As measured, CdCl2 (R-3m) has a density of 4.05 g/cm³ (given as relative density). PBE+D3(BJ) predicts that cadmium(II) chloride in P-4m2 has an a of 4.044 angstrom, a lattice parameter c of 5.236 angstrom, a D_calc of 3.556 g/cm³, a mean NN distance of 2.493 angstrom and a mean Cl–neighbor distance (2 nearest neighbors) of 2.493 angstrom.
rSCAN gives a 2D form of ZrPtSe2Te2 (remark: doubtful) a conduction band minimum below the vacuum level of 4.64 eV.